Simulation summary

Task: estimate the r2SCAN result for C7GeSi8 (space group Pm, monoclinic) (uniaxial strain ε = +2.25% along [001]).
Answer: mean density of states in a window of roughly ±0.4 eV centred on EF 0.078 states/eV per atom

Task: estimate the PBE result for ordered Zr0.5Ti0.5N (space group C2/m, monoclinic).
Answer: mean density of states in a window of roughly ±0.4 eV centred on EF 0.422 states/eV per atom

Task: estimate the PBE result for HfMo2N3 (space group C2/m) (-0.8% uniaxial strain along [010]).
Answer: mean density of states in a window of roughly ±0.4 eV centred on EF 0.370 states/eV per atom, energy relative to the unstrained structure 0.949 meV/atom and σ_uniaxial (tensile > 0) -3.058 GPa

Q: What does PBE give for ordered Ta0.5Nb0.5MoCo6 (space group P-6m2, hexagonal) ((0001) in-plane biaxial strain of -0.5%)?
A: The mean density of states in a window of roughly ±0.4 eV centred on EF is 0.939 states/eV per atom, the spin polarization ratio near the Fermi energy is -8.59 %, the largest atomic spin magnetic moment is 0.417 μ_B, the energy relative to the unstrained structure is 1.039 meV/atom and the average of the two in-plane principal stresses (tension taken as positive) is -2.566 GPa.

Task: estimate the PBEsol result for N3Pb3V (space group Cmcm, orthorhombic).
Answer: mean density of states in a window of roughly ±0.4 eV centred on EF 0.340 states/eV per atom

Task: estimate the LDA result for Si11Sn (space group C222, orthorhombic) (at the lattice parameters of GeSi11).
Answer: mean density of states in a window of roughly ±0.4 eV centred on EF 0.356 states/eV per atom

Q: What does GFN1-xTB (tight binding) give for Mo3ReS8 (space group Imm2, orthorhombic) (uniaxial strain ε = +1.2% along [100]) (remark: doubtful: it relaxed to a cell whose proportions differ from the given one's by over 8%)?
A: The mean density of states in a window of roughly ±0.4 eV centred on EF is 0.225 states/eV per atom, the energy relative to the unstrained structure is 0.924 meV/atom and the σ_uniaxial (tensile > 0) is 1.312 GPa.

Q: What does LDA give for CrMnO8V2 (space group C2/m, monoclinic) ((001) in-plane biaxial strain of +0.5%)?
A: The mean density of states in a window of roughly ±0.4 eV centred on EF is 0.353 states/eV per atom, the spin polarization ratio near the Fermi energy is 33.80 %, the largest atomic spin magnetic moment is 3.331 μ_B, the energy relative to the unstrained structure is 0.382 meV/atom and the average of the two in-plane principal stresses (tension taken as positive) is 1.237 GPa.

Q: What does r2SCAN give for S4SbV (space group P-6m2, hexagonal) (non-spin-polarized) (remark: doubtful)?
A: The mean density of states in a window of roughly ±0.4 eV centred on EF is 0.569 states/eV per atom.

Task: estimate the TPSS result for CoFe (space group P21/m, monoclinic).
Answer: mean density of states in a window of roughly ±0.4 eV centred on EF 0.787 states/eV per atom, spin polarization ratio near the Fermi energy -57.53 % and largest atomic spin magnetic moment 2.602 μ_B
In the lab, CoFe (Pm-3m) shows an ordered moment of 2.9 μB (for Fe).

Task: estimate the PBE result for C8Hf2Ta3V3 (space group Pm, monoclinic) (+3% (100) biaxial strain, out-of-plane dimension fixed).
Answer: mean density of states in a window of roughly ±0.4 eV centred on EF 0.495 states/eV per atom and average of the two in-plane principal stresses (tension taken as positive) 17.66 GPa

Task: estimate the rev-vdW-DF2 result for C9Ge2Sn3 (space group R3m, rhombohedral) (at a pressure of 0.5 GPa).
Answer: mean density of states in a window of roughly ±0.4 eV centred on EF 0.123 states/eV per atom

Task: estimate the RPBE result for AlC2Ta3 MAX phase ((0001) in-plane biaxial strain of +1%).
Answer: mean density of states in a window of roughly ±0.4 eV centred on EF 0.232 states/eV per atom

Q: What does PBE give for O6PbRe2 (space group R-3m, rhombohedral) (+2.4% strain along [0001], no Poisson relaxation) (remark: doubtful)?
A: The mean density of states in a window of roughly ±0.4 eV centred on EF is 0.412 states/eV per atom and the energy relative to the unstrained structure is 9.049 meV/atom.

Task: estimate the PBE result for Ni2H (space group R-3m) (no spin) (remark: doubtful).
Answer: mean density of states in a window of roughly ±0.4 eV centred on EF 1.058 states/eV per atom

Q: What does r2SCAN give for Se8W3Zr (space group Pmm2, orthorhombic)?
A: The mean density of states in a window of roughly ±0.4 eV centred on EF is 0.263 states/eV per atom.